| Crystal | Case | Functional | Remark | Molecular adsorption energy (negative if bound) [eV] |
|---|---|---|---|---|
| clean (0001) surface of ruthenium | Mo(C6H6)2 adsorbed, 1.01 nm² surface unit cell | optB88-vdW//r²SCAN+rVV10 | not checked against measurements; a structure isn't fully relaxed; crowded by its periodic images; the adsorbed molecule has a nearly broken bond | -3.81 |
| a-Si3N4 surface bearing 4.3 NH2 groups and 4.3 NH groups per nm² | (cyclopentadienyl)tris(dimethylamido)hafnium adsorbed on a full inhibitor layer of benzenethiol (bound by PhSH + NH2* → C6H5S* + NH3; 3.4 per nm²), less one molecule per cell,, 1.16 nm² surface unit cell | r²SCAN+rVV10 | not checked against measurements; one patch of a glass that a learned potential made; the slab has a lower form | -0.87 |
| amorphous SiO2 surface bearing 4.1 OH groups per nm² | tricarbonyl(1,3-cyclohexadiene)ruthenium adsorbed on a full inhibitor layer of bis(dimethylamino)dimethylsilane (bound by SiMe2(NMe2)2 + H* → SiC4H12N* + C2H7N; 2.1 per nm²), 1.45 nm² surface unit cell | rev-vdW-DF2//r²SCAN+rVV10 | not checked against measurements; one patch of a glass that a learned potential made; the slab has a lower form | -0.68 |
| amorphous Al2O3 with 7.2 OH per nm² | MoO2Cl2 adsorbed on a full inhibitor layer of CF3C2H4SH (bound by CF3C2H4SH + OH* → C3H4SF3* + H2O; 2.7 per nm²), 1.11 nm² cell | HSE06-D3(BJ)//r²SCAN+rVV10 | not checked against measurements; one patch of a glass that a learned potential made; the slab has a lower form | -1.49 |
| amorphous HfO2 surface bearing 6.7 OH groups per nm² | MoO2Cl2 adsorbed on a full inhibitor layer of (dimethylamino)trimethylsilane (bound by SiMe3(NMe2) + H* → SiC3H9* + C2H7N; 2.5 per nm²), 1.19 nm² surface unit cell | rev-vdW-DF2//r²SCAN+rVV10 | not checked against measurements; one patch of a glass that a learned potential made | -0.83 |
| bare W(110) | MoCl5 adsorbed on a full inhibitor layer of benzaldehyde (bound by benzaldehyde → C7H5O* + ½ H2; 2.0 per nm²), less one molecule per cell,, 1.48 nm² cell | rev-vdW-DF2//r²SCAN+rVV10 | not checked against measurements | -6.18 |
| clean (111) surface of copper | pivalic acid adsorbed, 0.88 nm² surface unit cell | r²SCAN+rVV10 | - | -0.83 |